Simulation summary

Formula  Symmetry  System  Theory  Result  experiment
TiNi4As2  P42/mnm  -  r²SCAN  rigidity modulus 60 GPa; Young's modulus E 162 GPa  -
Be$_4$GeSi$_2$BC$_3$N  R3m  -  HSE  theoretical VBM–CBM gap 0.80 eV  -
Pt$_3$Te$_7$  P-3  -  r2SCAN+rVV10  bulk modulus B$_0$ 61 GPa  -
Cd$_3$BeO$_4$  Pmn2$_1$  -  r²SCAN  bulk modulus B$_0$ 129 GPa  -
Fr$_2$Mo$_2$O$_7$  P-1  (001) slab  r²SCAN  surface energy 0.13 J/m²  -
MnAl$_{30}$GeO$_{48}$  P1  -  r²SCAN  Young's modulus E 386 GPa  -
Er$_2$Pd$_6$Be  Fm-3m  -  r²SCAN  V/N 16.0 Å3/atom  -
GdYGaAlO$_6$  P-1  (1-12) slab, against: GaN  HSE06, as a correction to r2SCAN  ionisation energy calculated with HSE06 7.94 eV; HSE06 electron affinity 1.09 eV  -
LiCa$_7$La$_{16}$Sn$_8$O$_{48}$  P-1  -  HSE  formation energy per atom -2.85 eV per atom  -
Cs$_2$MgAu$_9$  Pmm2  -  GGA-PBEsol  bulk modulus B$_0$ 74 GPa  -
LaBO$_3$  R3m  -  r2SCAN+rVV10  magnetic moment per atom 0.00 Bohr magnetons per atom  -
Mg$_3$In$_4$Se$_9$  C2  (11-1) slab  r2SCAN+rVV10  surface energy 0.63 J/m²  -
ScTiN  R-3m  (0001) surface  r²SCAN  surface energy 1.44 J/m²  -
NaTaTe$_2$  P6$_3$/mmc  -  r2SCAN+rVV10  rigidity modulus 35 GPa; Young's modulus E 85 GPa  -
Co$_2$Ni$_3$  P4$_1$32  -  r²SCAN  largest atom-resolved magnetic moment 1.96 μ_B; net magnetization 1.26 T; magnitude of the spin polarization at the Fermi level 73 %; lowest energy among non-FM spin configurations, referenced to FM 145 meV per magnetic atom  Ni0.6Co0.4 (alloy, fcc, Fm-3m): saturation magnetisation = 1.16 T
SnSi$_2$O$_5$  P2$_1$/c  -  r²SCAN  density 3.27 g/cm³; decomposition energy (negative if stable) 38 meV/atom; cohesive energy (E$_{coh}$) 5.93 eV per atom  -
Sr4Sb2O  Pnma  -  r²SCAN  formation energy per atom -1.75 eV per atom  -
BeAl$_2$SiO$_6$  P-1  -  r2SCAN+rVV10  V/N 9.5 Å3/atom  -
Li$_7$AsO$_2$  Fd-3m  -  r²SCAN  magnetic moment per atom 0.00 Bohr magnetons per atom  -
Bi2Mg7O10  P21  -  r2SCAN+U  rigidity modulus 71 GPa; Young's modulus E 171 GPa  -
Y$_5$Pd$_2$Au  P4/ncc  -  r²SCAN  magnetic moment per atom 0.11 Bohr magnetons per atom  -
ordered Hf$_{0.5}$Ti$_{0.5}$Fe  Fm-3m  -  r²SCAN  V/N 14.0 Å3/atom  -
ordered Hg$_{0.3}$Zn$_{0.7}$SiAs$_2$  C2  -  r²SCAN  rigidity modulus 44 GPa; Young's modulus E 110 GPa  -
AlTaO$_4$  I4$_1$md  -  r2SCAN+rVV10  formation energy per atom -3.22 eV per atom  -